DFT results

formula & symmetry & functional & remark & mixing energy relative to SnGe$_{3}$SSe$_{3}$ and SnGe$_{3}$TeSe$_{3}$ in the Pm structure [meV/atom] \\
\hline
Sn2Ge6TeSSe6 & Cm, #8 & PET-MAD-S 1.6 (machine-learned potential) & doubtful: it includes the strain energy of another functional's geometry & 5.954 \\